{"compound": "rhombohedral Ag₃Au₂CuSn₆", "space_group": "R3̄", "method": "LAK", "remark": "doubtful: it includes the strain energy of another functional's geometry", "mixing enthalpy with respect to R3̄ Au₅CuSn₆ and R3̄ Ag₅CuSn₆ [meV per atom]": -38.68}